Si, N_Si–Zn_Si center, charge 0, spin 1/2, about Cs symmetry, nucleus: Si with 3 Si at 2.32 to 2.36 Å and 1 Zn at 2.48 Å, with the most spin, mean of 2 alike
functional: PBEsol on HSE06 geometries
remark: the isotropic part lacks core polarization
isotropic ²⁹Si hyperfine coupling a: -49.6 MHz
axial ²⁹Si hyperfine coupling b (A∥ = a + 2b): -14.1 MHz

4H-SiC in P6_3mc, V_Si–H_i center, 4H polytype, charge -1, spin 1, on the hexagonal site of Si, about C3v symmetry, nucleus: Si with 4 C at 1.83 to 1.91 Å, 1.83 Å from the atom with the most spin, mean of 6 alike
functional: DD-PBE0 on HSE06 geometries
remark: the isotropic part lacks core polarization
isotropic ²⁹Si hyperfine coupling a: 10.4 MHz
axial ²⁹Si hyperfine coupling b (A∥ = a + 2b): -0.47 MHz